DFT results

Q: What does r2SCAN+rVV10 give for Bi<sub>4</sub>Sb<sub>2</sub>S<sub>9</sub> (No. 15)?
A: The conduction-band effective mass is 0.32 m_e.

Task: estimate the r2SCAN+U result for CaCrP2O7 (P-1).
Answer: conduction-band effective mass 2.50 m_e